Simulation summary

transition-state theory on optB88-vdW//r²SCAN+rVV10 (no better than guessing on published processes) run on bare TiN(100) versus amorphous HfO2 with 6.7 OH per nm², initial uptake of tetrakis(dimethylamido)hafnium after the inhibitor butylphosphonic acid (100 Pa; a layer with a one-molecule gap in each cell wherever it stays), precursor at 10 Pa (remark: r2SCAN+rVV10 missed its lab check on sticking probabilities; first steps on ideal surfaces, not a film's selectivity; one patch of a glass that a learned potential made; the limits are for a further step that takes 1 s or no time; this approach missed its lab check on selectivity; uptake on HfO2 may be too high; uptake on TiN(100) is rough) finished: lower bound on log10 of the TiN(100):HfO2 uptake-rate ratio at 350 °C = -18.7, log10(r_TiN(100)/r_HfO2) upper bound (350 °C) = -17.1